In3N4Sc [#215], C incorporated on the N sublattice, 1 of 16 replaced / DFT (LDA) / total magnetic moment per cell: 1 μ_B / maximum atom-resolved spin moment: 0.645 μ_B
HfZrSe2Te2 [Pm], sheet, 1 layer / PBE+D3(BJ) / ⟨dNN⟩: 2.738 Å / height difference Δz between the highest and lowest atoms: 3.391 Å / cell length a: 3.821 Å / cell parameter along the b axis: 6.612 Å
Al4N6ScY [#8] / DFT-PBE / hole effective mass mh* harmonically averaged over directions: 0.478 m0 / Voigt–Reuss–Hill shear modulus: 108.9 GPa / E_Hill: 272.9 GPa / maximum zone-centre vibrational frequency of the computational cell: 754.8 1/cm / mixing energy relative to YSc5N6 and YAl5N6 in the C2/m structure: 64.07 meV per atom / VRH Poisson's ratio: 0.253
Pb4S3Se [#221] / WC / bulk elastic modulus: 60 GPa
lithium antimonide [#221], neutral Li-site vacancy (site 1 of 2), periodic cell with 32 atoms / DFT (r2SCAN) / DOS within ~0.4 eV of EF: 0.407 states/eV per atom
MoNbSe3Te [#156], with +0.8% equibiaxial strain parallel to (0001) in the ordered crystal's frame / DFT (LDA) (remark: doubtful) / DOS within ~0.4 eV of EF: 0.473 states/eV per atom
CrGeTe3 [#148], nanosheet, 1-layer / hybrid DFT (HSE06) / CBM depth below vacuum: 4.2 eV
C40 NbSi2 [P6422], (0001) surface, 4.4 Å film / DFT-PBEsol / surface energy per unit area: 2.4 J/m^2
Al8Te4Se3S, sheet / optB86b-vdW (remark: doubtful) / CBM depth below vacuum: 3.8 eV
scheelite-type lead tungstate(001) surface [#88], 11.6 Å thick / RPBE (remark: doubtful: it includes the strain energy of another functional's geometry) / surface energy per unit area: 0.0 J/m^2
titanium disilicide(010) surface [#71], 15.4 Å thick / DFT (r2SCAN) / surface energy per unit area: 1.9 J/m^2
ScAlN2 [R-3m], neutral Al-on-Sc antisite, 28-atom cell, from the pure elements / RPBE (remark: doubtful: it includes the strain energy of another functional's geometry) / defect formation energy: 1.5 eV
BCrTi [#189], Cl incorporated on the B sublattice (next to 6 Cr and 3 Ti), x_Cl = 11.1% / DFT-PBE / DOS within ~0.4 eV of EF: 0.717 states/eV per atom / spin polarization around the Fermi energy: -2.17 % / total magnetic moment per cell: 9.414 μ_B / maximum atom-resolved spin moment: 1.098 μ_B
ZnSiCS [R3m] / PET-OMat-S (machine-learned potential) / c44: 71.15 GPa / VRH Poisson's ratio: 0.213 / vL (polycrystal): 7.782 km/s / polycrystalline transverse sound velocity: 4.700 km/s / Debye temperature ΘD from the average sound velocity: 638.2 K
TiNiGe2 [Pmn21], (100) surface, 5.8 Å film / DFT (r2SCAN) / E_vac − EF: 4.6 eV
Cd8S3Se5Te4Zn4 [#1] / DFT-PBEsol / hole effective mass mh* harmonically averaged over directions: 0.216 m0 / mixing energy relative to Cd2ZnSe2Te and Cd2ZnS2Te in the Cm structure: -2.246 meV per atom
nickel phosphorus trisulfide [#12], nanosheet, 1-layer / DFT (LDA) (remark: not the ground state) / magnetization M: 0.3 μB/atom
Sb2SeTe2 [#160], Si incorporated on the Sb sublattice (next to 3 Se and 3 Te), 1 of 14 replaced / PBE+D3(BJ) (remark: doubtful) / total magnetic moment per cell: 0.429 μ_B / maximum atom-resolved spin moment: 0.047 μ_B
1T-tin diselenide [#164], nanosheet, 1-layer / DFT (LDA) (remark: doubtful: it includes the strain energy of another functional's geometry) / E_f: -0.3 eV atom⁻¹
SnPtSe4 [P-3m1] / rev-vdW-DF2 / DOS within ~0.4 eV of EF: 0.144 states/eV per atom
AlInS3 [#194], neutral S-site vacancy (3-fold site), 30-atom supercell, referenced to the pure elements / PBE+D3 (remark: doubtful: it includes the strain energy of another functional's geometry) / defect formation energy: 3.2 eV
CN3Zr4 [#47], neutral N-site vacancy (site 1 of 2), periodic cell with 32 atoms / DFT (r2SCAN) / DOS within ~0.4 eV of EF: 0.312 states/eV per atom
Ge3O8Sn [#3] / DFT-PBEsol / static k value: 15
BaPbNb2O6 [P4/mmm], neutral O vacancy (2-fold site), 40-atom cell / DFT-PBE / DOS within ~0.4 eV of EF: 0.263 states/eV per atom
GeMoSi [#107] / MACE-MPA-0 (machine-learned potential) / mean atomic volume: 14 Å3/atom
SnGeO4 [P-421m], V substituting for Sn, 25% V / hybrid DFT (HSE06) / calculated HOMO-LUMO energy gap ΔEHL: 3.095 eV / total magnetic moment per cell: 1 μ_B / maximum atom-resolved spin moment: 1.001 μ_B
SrPtSi [P213], (001) surface, 13.1 Å film / DFT-PBEsol / DOS within ~0.2 eV of EF: 0.456 states/eV per atom
Hf2Ta3NbC6 [Pm], B substituting for C (site 2 of 6), 1 in 12 / DFT-PBEsol / substitutional energy: 0.5 eV
In3Lu(111) surface [#221], 5.2 Å thick / PET-MAD-S 1.6 (machine-learned potential) / surface energy per unit area: 0.8 J/m^2
iron triantimonide skutterudite, Bi incorporated on the Sb sublattice, 1 of 24 replaced / DFT (r2SCAN) / DOS within ~0.4 eV of EF: 0.475 states/eV per atom / spin polarization around the Fermi energy: -80.58 % / total magnetic moment per cell: 7.981 μ_B / maximum atom-resolved spin moment: 1.240 μ_B
GaIn3SSe3 [#156], neutral Ga on the S site, 32-atom supercell, referenced to the pure elements / PBE+D3(BJ) / defect formation energy: 2.4 eV
AlGaS6Sc2 [#146], neutral Ga on the Sc site (site 1 of 2), 30-atom supercell, referenced to the pure elements / BLYP (remark: doubtful: it includes the strain energy of another functional's geometry) / defect formation energy: 3.8 eV